DFT results

Q: What does r2SCAN+rVV10 give for the band of the rock of NH2 bonded to Si (mixed with the Si-N stretch of NH2 bonded to Si; motion of the slab's own bonds; 8 modes per cell) at the reacting site before the step N-H* + HfCl4 → N-HfCl3* + HCl on α-cristobalite SiO2(101) surface with 4.9 NH2/nm² (1.6 nm² cell) (remark: such values missed their lab check in r2SCAN+rVV10; one of several forms of this termination)?
A: The harmonic wavenumber of the lowest mode in the band is 874 cm^-1, the highest harmonic normal-mode frequency within the band is 920 cm^-1, the band position in the harmonic approximation with the electric vector perpendicular to the surface is 900 cm^-1 and the harmonic wavenumber for an electric field parallel to the surface is 910 cm^-1.

Q: What does r2SCAN+rVV10 give for the band of the antisymmetric Si-Cl stretch of Cl bonded to Si (2 modes per cell) at the reacting site after the step SiCl2(g) + Cl* → SiCl3* (at a surface Si atom) on Cl-covered Si(001)-2×1 (2.4 nm² cell) (remark: the product may have lower forms)?
A: The harmonic wavenumber of the lowest mode in the band is 578 cm^-1, the highest harmonic normal-mode frequency within the band is 593 cm^-1, the band position in the harmonic approximation with the electric vector perpendicular to the surface is 579 cm^-1 and the harmonic wavenumber for an electric field parallel to the surface is 590 cm^-1.

Task: estimate the r2SCAN+rVV10 result for the band of the antisymmetric C-H stretch of CH3 bonded to C (6 modes per cell) at the reacting site after the step N-H* + Hf(NEtMe)4 → N-Hf(NEtMe)3* + HNEtMe on β-phase Si3N4 (0001) surface with areal densities of 6.0 NH2/nm² and 6.0 NH/nm² (1.5 nm² cell) (remark: such values missed their lab check in r2SCAN+rVV10; the product may have lower forms).
Answer: harmonic wavenumber of the lowest mode in the band 3073 cm^-1, highest harmonic normal-mode frequency within the band 3102 cm^-1, band position in the harmonic approximation with the electric vector perpendicular to the surface 3094 cm^-1 and harmonic wavenumber for an electric field parallel to the surface 3084 cm^-1